Computed values

With PBE+D3(BJ), we obtain for a neutral S-on-Te antisite (STe) in MoWS3Te in Imm2, #44 (calculated in a cell of 24 atoms) a mean outward shift of the defect site's first shell of neighbours of -0.054 Å and a largest shift of a host atom of 0.058 Å.
With LDA, we obtain for a free-standing 2D crystal of Sn2S3Se in Cm, #8 (2 ML) a hole mass (harmonic mean over directions) of 0.438 m_e.
Calculations on Cs2Na2SiO4 in P-1 with GGA-PBE (remark: doubtful) yield a hole mass (harmonic mean over directions) of 7.672 m_e.
With HSE03, we obtain for the (10-10) surface of α-AlF3 in R-3c (7.1 Å film) a calculated band gap of 8.00 eV. When bulk AlF3 (R-3c) is measured, the band gap is 11.0 eV (approximate value).
Calculations on the (100) surface plane of Ni2GeSi in P21, #4 (film thickness 13.7 Å) with LDA yield a density of states within about 0.2 eV of the Fermi level of 0.409 states/eV per atom.
Calculations on AlGaY2N4 in Cm, #8 with GGA-PBEsol yield a density of 4.784 g/cm³, a mean distance to the nearest neighbour of 1.988 Å, a lattice constant a of 12.44 Å, a lattice constant b of 3.488 Å, a lattice constant c of 6.051 Å and a β of the conventional cell of 119.1 °.
Calculations on Fe2TiBa3O9 in P-3m1, #164 with GGA-PBEsol yield a largest spin moment on one atom of 3.217 μB.
Calculations on substitutional P on the S site (PS) (next to 2 Cd, 1 Co and 1 Sb) in CdCoSb2S2 in Pm, #6 (on 1 of 8 sublattice sites) with LDA yield a substitution energy of 0.97 eV.
With SevenNet-0 (machine-learned potential), we obtain for TiMoC2 in P-6m2, #187 a volume of 12.2 Å³ per atom.
With GGA-PBE, we obtain for the (11-20) surface plane of Mg3SSeTe in P3m1, #156 (film thickness 4.3 Å) a surface energy of 0.30 J/m².
With GGA-PBEsol, we obtain for the (111) surface plane of CaF2-type CoSi2 (film thickness 15.3 Å) a work function of 5.14 eV. Measurements on CoSi2 (Fm-3m) find a work function of 4.4 eV.
Calculations on the (110) surface plane of 3C-SiC in F-43m, #216 (H-capped slab of thickness 7.7 Å) with LDA yield an ionization potential of 5.09 eV.